* melt-quenched amorphous N-Si-B-H (27 at.% Si, 15 at.% B and 11 at.% H, balance N, 2.156 g/cc): r2SCAN with HSE06's shift (remark: a learned potential made the glass; this method failed a lab check: refractive index) refractive index n at λ = 633 nm 1.889
* melt-quenched amorphous Ga0.1Ge0.115As0.24Se0.196S0.349: r2SCAN+D3 (remark: a learned potential made the glass) formation energy E_f -0.238 eV per atom
* melt-quenched amorphous Ge–Se (50 at.% Ge and 50 at.% Se): r2SCAN with HSE06's shift (remark: a learned potential made the glass; this method failed a lab check: Tauc gap, between like materials) calculated Tauc optical gap 0.841 eV
* amorphous La50Sr32Zr18 oxide: r2SCAN with HSE06's shift (remark: a learned potential made the glass) calculated Tauc optical gap 4.89 eV, refractive index n at λ = 633 nm 2.010
* amorphous Zr61Hf39 oxide: r²SCAN (remark: a learned potential made the glass) low-frequency dielectric constant 21.1
* melt-quenched amorphous HfOxNy (O:N = 70:30): r2SCAN+rVV10 (remark: a learned potential made the glass) density 9.791 g cm⁻³, elastic modulus 157 GPa, average cation coordination number 6.03, average bond length d_avg 2.121 Å, ΔE_f -3.08 eV per atom
* amorphous B48H46N6 at 1.757 g/cm³: r²SCAN (remark: a learned potential made the glass) low-frequency dielectric constant 6.32
* melt-quenched amorphous SiOxNy (O:N = 18:82): r²SCAN (remark: a learned potential made the glass) low-frequency dielectric constant 7.82
* amorphous Fe80P14C6: r²SCAN (remark: a learned potential made the glass) density 7.142 g cm⁻³, mean number of nearest neighbours 12.0, average bond length d_avg 2.543 Å, ΔE_f 0.0139 eV per atom
* amorphous Hf81Lu19 oxynitride with 50% N: r²SCAN (remark: a learned potential made the glass) low-frequency dielectric constant 21.5
* melt-quenched amorphous As0.2Sb0.08Te0.42Se0.3: r2SCAN+rVV10 (remark: a learned potential made the glass) density 5.253 g cm⁻³, elastic modulus 18.1 GPa, mean number of nearest neighbours 2.38, average bond length d_avg 2.636 Å, ΔE_f 0.0223 eV per atom
* melt-quenched amorphous Hf0.59Nb0.23Ta0.18O2.205: r²SCAN (remark: a learned potential made the glass) low-frequency dielectric constant 18.9
* amorphous Ge50S27Te23: r2SCAN with HSE06's shift (remark: a learned potential made the glass) refractive index n at λ = 1550 nm 3.925
* amorphous Ta79Pb21 oxide: r²SCAN (remark: a learned potential made the glass) low-frequency dielectric constant 22.4
* amorphous Si oxynitride with 65% N: r²SCAN (remark: a learned potential made the glass) low-frequency dielectric constant 6.71
* melt-quenched amorphous Si-H-N (30 at.% H and 6 at.% N, balance Si, 2.162 g/cc): r2SCAN+rVV10 (remark: a learned potential made the glass) elastic modulus 83.6 GPa, mean number of nearest neighbours 3.92, average bond length d_avg 2.251 Å, ΔE_f 0.0944 eV per atom, pressure (p) 3.6 GPa
* melt-quenched amorphous Ge0.14Sb0.19Te0.2S0.47: r²SCAN (remark: a learned potential made the glass) low-frequency dielectric constant 16.2
* melt-quenched amorphous Ge0.18Sb0.26Te0.09S0.47: r2SCAN with HSE06's shift (remark: a learned potential made the glass) refractive index n at λ = 1550 nm 3.117
* melt-quenched amorphous Zn0.61In0.3Sn0.09O1.24: r²SCAN (remark: a learned potential made the glass) low-frequency dielectric constant 14.1
* melt-quenched amorphous As0.06Sb0.08Te0.42Se0.44: r²SCAN (remark: a learned potential made the glass) low-frequency dielectric constant 23.6
* melt-quenched amorphous Zn0.66W0.2In0.14O1.47: r2SCAN+rVV10 (remark: a learned potential made the glass) density 6.386 g cm⁻³, elastic modulus 80.3 GPa, average cation coordination number 4.71, average bond length d_avg 1.990 Å, ΔE_f -1.82 eV per atom
* melt-quenched amorphous Pb0.5Ba0.45Bi0.05O1.025: r²SCAN (remark: a learned potential made the glass) low-frequency dielectric constant 14.8
* melt-quenched amorphous Sb0.4Te0.05Se0.55: r2SCAN with HSE06's shift (remark: a learned potential made the glass) refractive index n at λ = 1550 nm 3.396
* melt-quenched amorphous Ge0.05P0.15Te0.47S0.33: r2SCAN+rVV10 (remark: a learned potential made the glass) density 4.239 g cm⁻³, elastic modulus 18.7 GPa, mean number of nearest neighbours 2.36, average bond length d_avg 2.466 Å, ΔE_f -0.00647 eV per atom
* melt-quenched amorphous SiMgOxNy (Si:Mg = 65:35, O:N = 50:50): r2SCAN with HSE06's shift (remark: a learned potential made the glass) calculated Tauc optical gap 5.21 eV, refractive index n at λ = 633 nm 1.799
* melt-quenched amorphous Ga0.1Ge0.115Sb0.24S0.545: a learned potential density 3.943 g cm⁻³, number density of atoms 38.29 atoms/nm³, mean number of nearest neighbours per atom 2.799
* melt-quenched amorphous Zn0.71W0.18In0.11O1.415: r²SCAN (remark: a learned potential made the glass) low-frequency dielectric constant 14.3
* melt-quenched amorphous Ge0.29As0.21Te0.42Se0.08: r2SCAN+rVV10 (remark: a learned potential made the glass) density 5.140 g cm⁻³, elastic modulus 22.2 GPa, mean number of nearest neighbours 2.82, average bond length d_avg 2.582 Å, ΔE_f 0.0392 eV per atom
* amorphous Si65B18P17 oxide: r2SCAN+rVV10 (remark: a learned potential made the glass) density 2.187 g cm⁻³, elastic modulus 56.8 GPa, average cation coordination number 3.85, average bond length d_avg 1.572 Å, ΔE_f -2.75 eV per atom
* melt-quenched amorphous Ge0.4Se0.32S0.28: r2SCAN with HSE06's shift (remark: a learned potential made the glass; this method failed a lab check: Tauc gap, between like materials) calculated Tauc optical gap 1.49 eV
* a-Fe0.82Nb0.05B0.13: r²SCAN (remark: a learned potential made the glass) density 7.544 g cm⁻³, mean number of nearest neighbours 12.3, average bond length d_avg 2.533 Å, ΔE_f 0.0752 eV per atom
* melt-quenched amorphous Ge0.27Te0.73: r²SCAN (remark: a learned potential made the glass) low-frequency dielectric constant 26.3